When a copper-on-zirconium substitution in monoclinic zirconium dioxide (charge +1, spin 1, about C1 symmetry, nucleus: O with 3 Zr at 2.04 to 2.19 Å, 2.85 Å from the atom with the most spin) is calculated with r2SCAN on HSE06 geometries (remark: a lower, rearranged state exists; in a test radical the isotropic part was over 25% off the all-electron value), the ¹⁷O Fermi contact term is -2.94 MHz and the oxygen-17 anisotropic hyperfine constant b, defined by A∥ = a + 2b is -3.12 MHz.

When F on O's site next to Mg on In's site in bixbyite In2O3 (space group Ia-3) (charge +1, spin 1/2, on the In site with 6 O at a mean 2.18 Å, about C1 symmetry, nucleus: In with 6 O at 2.14 to 2.19 Å, 2.19 Å from the atom with the most spin) is calculated with PBEsol on HSE06 geometries (remark: the isotropic part lacks core polarization), the Fermi contact hyperfine parameter a of ¹¹⁵In is -113 MHz and the axial hyperfine parameter b for indium-115 (with A∥ = a + 2b) is -2.20 MHz.

When Zr on Si's site at the extrinsic stacking fault on (111) in silicon (Si) (space group Fd-3m) (charge 0) is calculated with PBEsol on rescaled r2SCAN geometries (VASP) (remark: not checked against measurements; a lower structure may be missing), the ΔE_seg (site adjacent to the fault plane, nearest position, negative = segregation favored) is -0.569 eV.

When the reaction [C2H3O2]* + Ru(tmm)(CO)3 → [C2H3O2]Ru(tmm)(CO)2* + CO (Ru(tmm)(CO)3 = tricarbonyl(trimethylenemethane)ruthenium) at a full inhibitor layer of acetic acid (bound by AcOH + OH* → C2H3O2* + H2O; 3.4 per nm²), less one molecule per cell, on a-SiO2 with a surface OH coverage of 4.1 per nm² (1.45 nm² cell, gas at 10 Pa) is calculated with transition-state theory on rev-vdW-DF2//r2SCAN+rVV10 (remark: not checked against measurements; an unconfirmed saddle; one patch of a glass that a learned potential made; the slab has a lower form; with estimated vibrations), the log10 of the net rate per site in s⁻¹ at 150 °C, ignoring competing reactions is -17.7, the log10 of the net rate per site in s⁻¹ at 250 °C, ignoring competing reactions is -14.5 and the log10 of the net rate per site in s⁻¹ at 350 °C, ignoring competing reactions is -12.4.

We ran CCSD(T)//ωB97X-D3(BJ) on the gas-phase dissociative ionization e⁻ + CH2CHO → CH2=C=O⁺ + H + 2 e⁻ (parent molecule: vinoxy radical) (remark: not checked against measurements) and found that its thermodynamic threshold (T = 0 K) is 11.08 eV.

We ran r2SCAN ΔSCF on an In atom (with a share of the trapped electrons; neighbours O at 2.20, 2.24, 2.27 and 2.33 Å; nearest metal Zn at 2.77 Å; 1.72 Å from the defect) at an O vacancy (charge 0; the missing O was bonded to 2 In and 2 Zn; nearest metals Zn at 1.7 Å, In at 1.7 Å, In at 2.3 Å, Zn at 3.0 Å and Ga at 3.5 Å) in amorphous In-Ga-Zn oxide (In:Ga:Zn = 1:1:2) (remark: not checked against measurements; a learned potential made the glass; the structure isn't a minimum in HSE06) and found that its In 3d core-level shift (CLS) from the mean In binding energy in the pristine film is -0.14 eV.

When the perovskite polymorph of LaYO3 (stress-free, space group Pnma, pseudocubic axes a ≤ b ≤ c, single domain at 0 K and fixed strain) is calculated with r2SCAN+rVV10 with its own Born charges and ε∞, the static dielectric tensor component εaa is 29.3, the static dielectric constant along b is 29.3 and the c-axis static dielectric constant is 53.8.

We ran optB86b-vdW on parallel-stacked bilayer WSe2 along the AbA BcB → AbA CaC sliding path (at +1% biaxial strain, sites lettered from the bottom, anions in capitals) (remark: not checked against measurements; sensitive to the choice of valence shells) and found that its FK-model line energy of a shear stacking boundary is 0.921 eV/nm, its tensile domain wall energy γDW from the Frenkel-Kontorova model is 1.442 eV/nm and its width of a tensile stacking boundary according to the Frenkel-Kontorova model is 6.24 nm.

When the reaction SiH4(g) → SiH3* + H* (dissociative adsorption) at the two atoms of one dimer (bare Si and bare Si) on clean Si(001)-2×1 with a single Ga atom at the nearest non-bonded equivalent surface site (2.36 nm² cell) is calculated with r2SCAN+rVV10 (remark: this method missed its lab check on barriers), the activation barrier relative to the adsorbed state is 0.34 eV, the transition-state energy relative to the separated reactants is -0.10 eV, the ΔE‡_rev is 2.18 eV and the Ea,overall (largest energy increase from any state to a later one) is 0.34 eV.

We ran HSE06 on r2SCAN geometries on an interstitial Co atom in borosilicate glass with a B:Si ratio of 4:15 (mean over cells' lowest sites) (remark: not checked against measurements; the glass is a bond-switching model) and found that its E(1+/2+) - E_VBM is 2.73 eV, its E(0/1+) - E_VBM is 5.05 eV and its E(1-/0) - E_VBM is 5.61 eV.

When an antiparallel bilayer of SnS2 on H-MoTe2 in AbA CbA stacking (sites lettered from the bottom, anions in capitals, strained to a common lattice) is calculated with rev-vdW-DF2 (remark: not checked against measurements; sensitive to the choice of valence shells), the E − E(AbA BaC) is 7.09 meV per unit cell and the vdW gap d_vdW (atomic plane to atomic plane) is 3.131 Å.

When the elementary step CH3NH2* + * → CH3* + NH2* on tetragonal WSi2(112) with Si termination is calculated with harmonic transition-state theory on optB88-vdW//rev-vdW-DF2 (remark: the same calculation in rev-vdW-DF2 missed its lab check on barriers), the decadic logarithm of the forward rate coefficient in s⁻¹ at 200 °C is -2.3, the decadic logarithm of the forward rate coefficient in s⁻¹ at 300 °C is 0.4, the decadic logarithm of the forward rate coefficient in s⁻¹ at 400 °C is 2.2, the log10(k_rev/s⁻¹) at 300 °C, per site at unit coverages is -13.3 and the log10 of the probability of reaction per surface impingement from the gas at 300 °C is -5.9.

We ran PBE0-D3(BJ)//ωB97X-D3(BJ) on the gas-phase dissociative electron attachment e⁻ + AlMe2(CH2Ph) → AlMe2⁻ + CH2Ph (remark: not checked against measurements) and found that its thermodynamic threshold (T = 0 K) is 2.11 eV.

We ran ωB97M-V/SMD//B3LYP-D4 with 12 explicit outer waters on the dissociation of [In(C2H6O7P2)(H2O)4]⁺ into [In(C2H6O7P2)(OH)(H2O)3] and H⁺ in aqueous solution (ligand, in any protonation state: 1-hydroxyethane-1,1-diphosphonate) (remark: this method missed its lab check; the method's mean absolute error on like measurements is 1.6 log units) and found that its negative base-10 logarithm of the acid dissociation constant at 25 °C is 7.0 and its ΔrG° at 25 °C is 39.7 kJ mol⁻¹.

We ran r2SCAN+rVV10 on the reaction Hf* + 4 F* + 2 pyridine(g) → Hf vacancy + HfF4(py)2(g) (py = pyridine) at a top Hf atom (originally bonded to 6 F) on HfF4(100) surface (1.52 nm² cell) (remark: not checked against measurements) and found that its overall reaction energy, normalised to the number of atoms removed is 1.37 eV.

We ran scalar-relativistic r2SCAN on a pair of neutral Zn and Br atoms in vacuum (lowest electronic state found, the interaction energy over the bare nuclei's repulsion) (remark: not checked against measurements) and found that its screening function Φ(R = 0.6 Å) is 0.0371, its screening function Φ(R = 0.7 Å) is 0.0251, its screening function Φ(R = 0.8 Å) is 0.0161, its screening function Φ(R = 0.9 Å) is 0.0106, its screening function Φ(R = 1 Å) is 0.00719 and its screening function Φ(R = 1.1 Å) is 0.00496.

When the gas-phase protolysis MnCp2 + N2H4 → Mn(NH2NH)Cp + CpH is calculated with r2SCAN-D4//ωB97X-D3(BJ) (remark: the same calculation in ωB97M-V missed its lab check on transition metals' reaction enthalpies; a ground state's spin is unsure), the ΔrH(298 K) is 72.8 kJ mol⁻¹.

We ran PBEsol on randomly placed Cu atoms on Al sites in AlCu (space group C2/m) (3.0 per 100 lattice sites, or 6% of the Al sites) and found that its root mean square deviation (RMSD) of atomic positions from the lattice sites is 0.06 Å and its largest principal strain against the perfect crystal at equal volume (in any cell, uncertain by up to 2 points) is 0.8 %.

When one Sc adatom on freestanding monolayer h-BN with a ring vacancy of six atoms is calculated with r2SCAN+rVV10 (remark: not checked against measurements; the atom falls into the opening, which then holds it; leaving the opening costs more), the penetration barrier through the sheet from the landing site is 0.00 eV.

We ran B3LYP-D4/C-PCM on the aqueous oxidation of the Si-Si bond of Si(SiH3)(CH3)(OH)-SiH3 (a cluster model of silicon with carbon) by HO2⁻ (3 further explicit waters, etchant at 1 mol/L, multistep oxidation) (remark: this method missed its lab check) and found that its Gibbs free energy at 25 °C of the upper point relative to the lower point (points taken from the ωB97M-V barrier) is 50.9 kJ mol⁻¹.

We ran HSE06 on r2SCAN geometries on an O atom (bonded to 1 Ga and 2 Zn; to 1 Ga and 3 Zn without the defect; 1.49 Å from the defect) at interstitial H (charge +1; as a hydroxyl; nearest metals Ga at 2.3 Å, Ga at 2.3 Å, Zn at 2.4 Å, Zn at 2.5 Å and In at 2.6 Å) in amorphous indium gallium zinc oxide with an atomic ratio of In:Ga:Zn = 2:2:1 (remark: such values missed their lab check; a learned potential made the glass; includes a lasting rearrangement of the glass; the sign means little, as η is near 1) and found that its C_Q (e²qQ/h) of ¹⁷O is -3.54 MHz.

We ran r2SCAN on a nitrogen interstitial in monoclinic gallium(III) oxide (charge -1, at a 3-fold site of O, Cs symmetry, atom: the defect's N, with 1 O and 3 Ga as neighbours) and found that its Einstein wavenumber ν̃_E in the stiffest direction with the remaining atoms held fixed is 752 cm⁻¹, its second-highest vibrational wavenumber from the single-atom partial Hessian (all other atoms frozen) is 701 cm⁻¹ and its Einstein wavenumber along the softest principal axis (all other atoms fixed) is 568 cm⁻¹.

We ran PBE0-D3(BJ)//ωB97X-D3(BJ) on the gas-phase ion-pair formation e⁻ + AlMe3(SMe2) → AlMe2(SMe2)⁺ + CH3⁻ + e⁻ (remark: not checked against measurements) and found that its thermodynamic threshold (T = 0 K) is 8.46 eV.

We ran RPBE-D3//r2SCAN+rVV10 on HBr on GaN(0001) with 75% of top Ga sites capped by NH2 and 25% by NH3 (coverage 0.95 per nm², reacted: split into Br (unbound) and H (on N), 1 Br-H bond opened) (remark: not checked against measurements; the slab has an unscreened polarization field) and found that its reactive adsorption energy relative to the gas-phase molecule (negative = exothermic) is -1.25 eV.

When the Ir (FCC) Sigma 11 (441)/(-2-25)[1-10] asymmetric tilt GB is calculated with RPBE (remark: not checked against measurements), the work of separation is 3.77 J/m².

When the gas-phase dissociative ionization e⁻ + GaH2(NHtBu) → GaH(NHtBu) + H⁺ + 2 e⁻ is calculated with r2SCAN-D4//ωB97X-D3(BJ) (remark: not checked against measurements), the thermodynamic threshold (T = 0 K) is 16.95 eV.

We ran ωB97M(2)//PBE0-D3(BJ) on the gas-phase reaction Al(CH2CHCH2)I2 → Al(CH2CHCH2)I + I (remark: not checked against measurements) and found that its ΔrH(298 K) is 330.0 kJ mol⁻¹.

We ran HSE06 on r2SCAN geometries on an O atom (bonded to 1 In, 1 Ga and 1 Zn; to 1 In, 1 Ga and 2 Zn without the defect; 1.64 Å from the defect) at interstitial H (charge +1; as a hydroxyl; nearest metals Ga at 2.5 Å, In at 2.7 Å, In at 2.7 Å, In at 2.8 Å and Zn at 3.1 Å) in amorphous InGaZnO4 of low density (5.53 g/cm³) (remark: such values missed their lab check; a learned potential made the glass; the sign means little, as η is near 1) and found that its C_Q (e²qQ/h) of ¹⁷O is -4.25 MHz.

When gaseous CF3CH2CF2 is calculated with ωB97M-V//ωB97X-D3(BJ) (remark: not checked against measurements), the EA_ad is 1.41 eV.

We ran PBEsol on polar orthorhombic (Pca21) HfO2 with Ba on 3.12% of the cation sites and compensating vacancies on 1.56% of the O sites ((111) film at -2% biaxial strain, one quasi-random Hf31BaO63 cell) (remark: not checked against measurements) and found that its average clamped static dielectric constant is 21.6, its through-thickness static dielectric constant at fixed strain is 23.2, its one third of the trace of the optical dielectric tensor is 5.14, its low-frequency dielectric constant along [100], the long axis, at constant strain is 19.4, its ε22^S (static) is 22.5 and its ε33^S (static, polar axis c) is 22.8.

When Sn on Si's site in zinc-blende GeSi (space group F-43m) (ordered model, neutral, 1e20 defects/cm³) is calculated with r2SCAN + T-matrix and Boltzmann transport (remark: this method missed its lab check; the real, disordered material conducts heat much less well), the mean inverse phonon lifetime at 0.5 THz from the defect mass difference alone is 0.016 ns⁻¹, the mean inverse phonon lifetime at 1 THz from the defect mass difference alone is 0.30 ns⁻¹, the mean inverse phonon lifetime at 1.5 THz from the defect mass difference alone is 2.3 ns⁻¹, the mean inverse phonon lifetime at 2 THz from the defect mass difference alone is 18 ns⁻¹, the mean inverse phonon lifetime at 3 THz from the defect mass difference alone is 52 ns⁻¹ and the mean inverse phonon lifetime at 4 THz from the defect mass difference alone is 25 ns⁻¹.

We ran r2SCAN on HSE06 geometries on a vacancy of As next to interstitial H in zinc-blende GaAs (space group F-43m) (charge +1, spin 1/2, about Cs symmetry, nucleus: As with 4 Ga at 2.45 Å, 6.22 Å from the atom with the most spin) (remark: this charge is never the stable one) and found that its N↑ − N↓ in the atom's Voronoi cell is 0.018 electrons.